{"formula": "Ga4Al3NAs6", "sg": "R3m, rhombohedral", "xc": "TASK", "mh* (harmonic average over directions) [m_e]": 0.235}
{"formula": "ordered MgSe0.5S0.5", "sg": "P-4m2, tetragonal", "xc": "HSE06", "remark": "doubtful", "mh* (harmonic average over directions) [m_e]": 0.635}